DFT results

According to GGA-PBE, ScTaO4 [P21/c] (-1.2% biaxial strain in the (001) plane) (remark: doubtful) has an average electron effective mass of 1.47 m0.

At the r²SCAN level, γ-HMnO2 (under +1.5% shear between [100] and [010]) shows a total magnetic moment per atom of 0.00 Bohr magnetons per atom.

According to GGA-PBE, TaSiCSn [Pmm2] (remark: without LO-TO splitting) has a top zone-centre optical mode of 806 1/cm.

According to HSE06@PBE, HfLi2N2 [P-3m1] has a calculated Eg (direct) of 3.919 eV.

At the GGA-PBEsol level, Al2InSb2As [P3m1] shows a cell volume per atom of 28.6 Å^3/atom.

At the LDA level, full-Heusler AlRu2Ti shows a formation energy from the elements of -0.75 eV per atom.

According to GGA-PBE, CuAuNa4P2 [C2/m] has a directional harmonic mean hole mass ⟨1/mh*⟩⁻¹ of 0.474 m0.

According to MACE-MPA-0 (machine-learned potential), Al7Rh [Pmmm] has a G_VRH of 33.80 GPa and an isotropic Young's modulus in the Voigt–Reuss–Hill (VRH) scheme of 91.24 GPa.